Calculated properties

MgScIrSi in F-43m by PBEsol => bulk modulus 147 GPa
Ti4RhPd in P4/mmm, -1% biaxial strain parallel to (001) by PET-OMat-S (machine-learned potential) (remark: without LO-TO splitting) => highest zone-center phonon frequency 323 cm⁻¹
Fe3MgSn2 in P6/mmm by MACE-MPA-0 (machine-learned potential) => lowest optical phonon at the zone centre (negative if imaginary) 53.24 cm⁻¹
Al3InGa2As2P4 in C2 by PBEsol => hole mass (harmonic mean over directions) 0.244 m_e, shear modulus (Hill average) 42.27 GPa, Young's modulus (Hill average) 107.3 GPa, highest zone-centre vibration of the computed cell 427.3 cm⁻¹, energy of mixing from In2GaAsP2 and Al2GaAsP2 in the I-4m2 structure 2.194 meV/atom, Poisson's ratio (Hill average) 0.269
NaIrSSe in R3m by LDA => calculated band gap 0.62 eV
HfZrTiS6 in P312, on the lattice of HfZrTiSe6 by HSE06+D3(BJ) => lowest optical phonon at the zone centre (negative if imaginary) 56.90 cm⁻¹
VNi5 in P-62m by MACE-MPA-0 (machine-learned potential) => lowest optical phonon at the zone centre (negative if imaginary) 152.6 cm⁻¹
SrInGaSnO6 in R3 by SOGGA => mean electronic relative permittivity 4.562, long-wavelength refractive index (mean over directions) 2.136, birefringence (extraordinary less ordinary index) -0.025
ZrV2TaN4 in P2/m by r2SCAN => density 8.603 g/cm³, mean distance to the nearest neighbour 2.155 Å, lattice constant a 5.196 Å, lattice constant b 3.152 Å, lattice constant c 5.404 Å, β of the conventional cell 110.3 °
B2NP in R3m by r2SCAN => lowest optical phonon at the zone centre (negative if imaginary) 307.5 cm⁻¹
TiAlH6 in R-3 by LDA (remark: doubtful: it includes the strain energy of another functional's geometry) => formation energy -0.05 eV per atom
Cu8SF6 in R-3 by AK13 => mean electron effective mass 0.78 electron masses